Computed values

formula & symmetry & method & density [g/cm³] & decomposition energy ΔE$_d$ (compound minus competing phases) [meV per atom] & cohesive energy [eV per atom] \\
\hline
Ca$_2$NF (calcium nitride fluoride) & R$\bar{3}$m, #166 & r2SCAN meta-GGA & 3.07 & -70 & 4.72 \\
MgZn$_2$P$_2$ & P$\bar{4}$m2, #115 & r2SCAN meta-GGA & 3.70 & 64 & 2.71 \\